Calculations on B4CN4 in #167 with r²SCAN+rVV10 yield a cell volume per atom of 8.9 Å^3/atom. With r²SCAN+rVV10, we obtain for Sn2(PO4)F in #14 (non-spin-polarized) a cell volume per atom of 16.7 Å^3/atom. Calculations on Ba2CuZrN3 in P4/nmm with r²SCAN yield a cell volume per atom of 19.2 Å^3/atom. Calculations on CoSbF6 in P-3 with r²SCAN+U+rVV10 yield a cell volume per atom of 14.1 Å^3/atom. With HSE06, we obtain for K10MgSc8GeS20 in #3 a cell volume per atom of 22.9 Å^3/atom. With r²SCAN+rVV10, we obtain for ZnHfRuO6 in #150 a cell volume per atom of 11.1 Å^3/atom. With r²SCAN+rVV10, we obtain for AgGaNb2S5 in #156 a cell volume per atom of 19.0 Å^3/atom. Calculations on TiGe5 in #63 with r²SCAN yield a cell volume per atom of 19.6 Å^3/atom. With r²SCAN, we obtain for KBaBi2MnFe3O10 in Imm2 a cell volume per atom of 13.2 Å^3/atom. With HSE06, we obtain for Ca6Pt5RhF24 in #2 a cell volume per atom of 14.1 Å^3/atom. Calculations on NbWS4 in Pmma with r²SCAN+rVV10 yield a cell volume per atom of 18.9 Å^3/atom. Calculations on Ta2NiO4Se2 in Pm with r²SCAN+rVV10 yield a cell volume per atom of 14.6 Å^3/atom. Calculations on MgSi3 in #11 (non-spin-polarized) with r²SCAN yield a cell volume per atom of 19.7 Å^3/atom. With r²SCAN, we obtain for CuIn2Si2N5 in #5 a cell volume per atom of 11.8 Å^3/atom. Calculations on YMoSe3 in #2 with r²SCAN+rVV10 yield a cell volume per atom of 24.6 Å^3/atom. With r²SCAN, we obtain for TiGaSn in #139 a cell volume per atom of 19.5 Å^3/atom.